Computed values

Crystal; Space group; Case; Theory; Remark; Result
the aqueous cleavage of the Si-O bond of SiF3-OSi(CH3)3 (a cluster model of a silylated oxide or low-k film) by H3PO4; -; 3 further explicit waters, etchant at 1 mol/L, associative path; LC-ωPBE-D3(BJ)/SMD//B3LYP-D4; this method missed its lab check; "ΔG‡(25 °C, largest rise from reactants or any earlier minimum) 52.8 kJ/mol; log10 of the Eyring rate constant per bond (s⁻¹) at 25 °C and 1 M etchant 3.5"
the (311) twin boundary in C54 TiSi2; -; with a the shortest axis and c the longest; r²SCAN + Landauer transport; this method missed its lab check on pure metals' clean boundaries; "RA 1.80 fΩ m²; mean electron reflectivity 54.5 %; G/A (Landauer) 0.3020 ×10¹⁵ S/m²"
an O vacancy in amorphous In-Ga-Zn oxide (In:Ga:Zn = 1:3:6); -; 154-atom sample no. 7; HSE06 (relaxed in HSE06); "a learned potential made the glass; not checked against measurements"; Em (long-range, from the deepest site), q = +2 1.87 eV
quartz (silicon(IV) oxide); P3221; interstitial N (N_i), q = 0, point group C1; r²SCAN; -; "bond length r(N–O) in the defect centre 1.317 Å; total magnetic moment (spin contribution) 1 μB"
anatase TiO2 supercell of 8 formula units with 1 P substituting for Ti and 1 N for O; -; most favorable arrangement found, no external stress; HSE06 on r²SCAN+rVV10 geometries; "the same calculation in r2SCAN+rVV10 missed its lab check; these methods wrongly put other TiO2 phases below rutile"; energy with the rutile phase taken as zero -119.8 meV per formula unit
free-standing (100) slab of polar orthorhombic (Pca21) HfO2 with 6 cation layers; -; polarization along c, HF adsorbed on both sides, 2 per side per 25 Å² surface cell; r²SCAN+rVV10; not checked against measurements; "avg. M–OH bond length (surface OH, bound to 2 cations) 2.11 Å; average net charge from Bader analysis of surface OH attached to 2 metal centers -0.63 e"
free-standing (011) slab of polar orthorhombic (Pca21) Hf0.5Zr0.5O2 with 3 cation layers; -; polar c axis, alternating Hf/Zr layers, bare surfaces named for the polarization before relaxation; one-shot HSE06 on r²SCAN+rVV10 orbitals and geometries; not checked against measurements; parent-crystal ΔE vs. bulk monoclinic (P21/c) 66.1 meV per cation
Cl-covered Si(001)-2×1, with one P atom just under the site; -; "reaction H2(g) + Cl* → H* + HCl(g) (exchange with a surface group; the two bonds swap partners) at a surface Si atom, periodic surface cell, 2.36 nm²"; rev-vdW-DF2//r²SCAN+rVV10; not checked against measurements; "energy barrier measured from the adsorbed state 1.93 eV; ETS − E(separated reactants) 1.89 eV; Ea,rev (from adsorbed products) 1.28 eV"
neutral V atom interacting with a neutral Br atom in vacuum; -; lowest electronic state found, relative to the separated-atom limit; scalar-relativistic r²SCAN; "not checked against measurements; r2SCAN's free V atom has a configuration that isn't the lowest in CCSD(T)"; "interaction energy at a separation of 0.9 Å 184.9 eV; interaction energy at a separation of 1 Å 117.0 eV; interaction energy at a separation of 1.1 Å 74.92 eV; interaction energy at a separation of 1.2 Å 48.80 eV; interaction energy at a separation of 1.3 Å 31.08 eV; interaction energy at a separation of 1.4 Å 19.37 eV"
Ti adatom on freestanding pristine 1H-MoS2 monolayer, biaxially stretched by 6%; -; -; r²SCAN+rVV10; "not checked against measurements; may not be converged; the highest hop lies on one face, not in the crossing"; activation energy for penetration of the sheet from its lowest-energy site 1.52 eV
InGaZnO4; P2/m; Sn on In's site next to a vacancy of In, Ga and Zn ordered in rows, charge -2, on the In site with 6 O at 2.15 to 2.21 Å and the In site with 6 O at 2.17 to 2.23 Å, atom: O with 1 Zn at 1.88 Å and 2 In at 2.06 Å, 2.4 Å from the defect; r²SCAN ΔSCF; such values missed their lab check; "O 1s core-level shift relative to the same site in the perfect crystal -1.56 eV; O 1s binding energy minus its site-averaged value in the defect-free lattice -1.80 eV; initial-state O 1s binding-energy shift with respect to the corresponding site in the pristine crystal -1.69 eV; final-state contribution to the O 1s core-level shift relative to the same site in the perfect crystal 0.13 eV"
second transition state in the aqueous oxidation of the Ge-Si bond of Ge(GeH3)2(OH)-SiH3 (a cluster model of SiGe) by peracetic acid; -; "3 further explicit waters, etchant at 1 mol/L, multistep oxidation; at this point: Ge-O forms, Ge-Si breaks and O-O breaks"; ωB97M-V/SMD//B3LYP-D4; -; "Ge-Si Wiberg bond order (bond to the leaving group) 0.71; IAO atomic charge at the Ge centre 0.28 e; intrinsic atomic orbital (IAO) charge of the departing silicon 0.69 e; Ge-O Wiberg bond order (forming bond) 0.14"